Task: estimate the r2SCAN+D3(BJ) result for elpasolite Rb2NaTiF6 (remark: doubtful: the cell's symmetry or starting geometry may have kept it from a lower structure).
Answer: density of states within about 0.4 eV of the Fermi energy 0.420 states/eV per atom

Task: estimate the r2SCAN result for a W-for-Hf substitution in hexagonal HfMoN2 (space group P-6m2) (12.5% W substitution).
Answer: density of states within about 0.4 eV of the Fermi energy 0.404 states/eV per atom

Q: What does r2SCAN+rVV10 give for hexagonal CaCo3B2 (space group P6/mmm)?
A: The density of states within about 0.4 eV of the Fermi energy is 0.370 states/eV per atom.

Task: estimate the BEEF-vdW result for Pd6ZnIn5 (space group C2/m).
Answer: density of states within about 0.4 eV of the Fermi energy 0.342 states/eV per atom